| compound | symmetry | case | functional | remark | result |
|---|---|---|---|---|---|
| ordered ZrSi0.5Ge0.5 | Pmc21 | - | r²SCAN | - | near-Fermi-level density of states (DOS, window half-width ≈ 0.4 eV) 0.281 states/eV per atom |
| AuBiAs | P213 | neutral Bi interstitial, 24-atom cell, from the pure elements | r2SCAN+D3(BJ)-ATM | doubtful: it includes the strain energy of another functional's geometry | formation energy E_f 2.52 eV |